1. Be3MgSe4 [P-43m]: DFT (PBEsol) theoretical minimum direct band gap 2.593 eV
2. corundum-type Mg4Ta2O9 [P-3c1]: r2SCAN meta-GGA theoretical minimum direct band gap 4.792 eV
3. SiSn [Pnnm]: HSE06 hybrid DFT theoretical minimum direct band gap 1.216 eV
4. Cu2KNaSeTe [P-3m1]: HSEsol theoretical minimum direct band gap 0.768 eV
5. Ge3SSe5 [P31m]: HSEsol theoretical minimum direct band gap 0.975 eV
6. CdMgS2 [P3m1], +2% biaxial strain in the (10-10) plane: HSE06 hybrid DFT theoretical minimum direct band gap 2.834 eV, orientationally averaged effective hole mass (harmonic average) 0.583 m₀, E(ε) − E(0) 5.076 meV atom⁻¹, mean in-plane stress σ∥ (positive = tensile) 1.689 GPa
7. Na2BeGeSb2 [P3m1]: r2SCAN0 theoretical minimum direct band gap 2.143 eV, median photon energy of the optical transitions 4.252 eV
8. C6H8N2 [P2_1/c], at 1.5 GPa: r2SCAN meta-GGA theoretical minimum direct band gap 2.859 eV
9. Hg4MgSeTe4 [Imm2], on the lattice of CdHg4SeTe4: HSE06 hybrid DFT theoretical minimum direct band gap 0.375 eV
10. CdHgTe2 [P-4m2]: HSE06 hybrid DFT theoretical minimum direct band gap 0.733 eV
11. F4La2SrTe2 [I4/mmm]: HSE06 hybrid DFT theoretical minimum direct band gap 1.365 eV
12. H6SeSBr2 [R3m], -0.5% biaxial strain in the (0001) plane: HSE06+D3 theoretical minimum direct band gap 5.583 eV, orientationally averaged effective hole mass (harmonic average) 0.798 m₀
13. AsBa4Cl5 [Immm]: HSE06 hybrid DFT theoretical minimum direct band gap 2.270 eV
14. La4PtO8 [Cmmm], on the lattice of La4NiO8: PBEsol+U theoretical minimum direct band gap 1.853 eV
15. MgO3Sn2 [Pmn2_1], -1% biaxial strain in the (001) plane: HSE06 hybrid DFT theoretical minimum direct band gap 2.026 eV, orientationally averaged effective hole mass (harmonic average) 0.481 m₀, median photon energy of the optical transitions 4.711 eV
16. Ba3Fe3Si2TaO14 [P321], spins 120° order: HSE06 hybrid DFT theoretical minimum direct band gap 4.234 eV, maximum local spin moment 4.142 μB, energy relative to the FM-initialized state -20.47 meV per Fe atom
17. CaLa2O4 [Fd-3m], on the lattice of CaY2O4: CAM-B3LYP theoretical minimum direct band gap 8.418 eV, isotropic shear modulus μ (Hill approximation) 19.25 GPa, polycrystalline Young's modulus (Hill) 55.85 GPa, elastic stiffness coefficient c11 200.6 GPa, elastic stiffness coefficient c12 181.4 GPa, elastic stiffness coefficient c44 30.52 GPa
18. BrCl5K2Te [I4mm]: evGW0@r2SCAN theoretical minimum direct band gap 4.509 eV
19. C20H10N2 [P-1], at 6 GPa: DD-RSH-CAM theoretical minimum direct band gap 1.437 eV
20. La2Zr2O7 [Fd-3m]: HSE06 hybrid DFT theoretical minimum direct band gap 5.658 eV
21. delafossite CuAlO2 [R-3m], +2% uniaxial strain along [0001]: DFT (PBEsol) theoretical minimum direct band gap 2.523 eV
22. wollastonite-type CaGeO3, +2.4% biaxial strain in the (001) plane: mBJ theoretical minimum direct band gap 5.859 eV
23. HgMgS2 [R3m]: HSE06@PBE theoretical minimum direct band gap 1.709 eV
24. Al6As6GaN [Cm], +1.2% uniaxial strain along [100]: DFT (PBEsol) theoretical minimum direct band gap 0.231 eV